Computed values

SrCa3Rh4Sn4 [I4mm, No. 107] was studied in MS0 (remark: doubtful: it includes the strain energy of another functional's geometry), where its energy relative to the composition-weighted average of SrRhSn and CaRhSn in their P4/nmm forms equals 3.368 meV atom⁻¹.